{"compound": "SiC2N4", "space_group": "Pn-3m", "system": "Al substituting for C, 1 in 8", "method": "DFT (PBE)", "lattice constant a [Å]": 6.704, "mean distance from the doped site to its 2 nearest neighbours [Å]": 1.682, "change in volume per atom [%]": 0.809}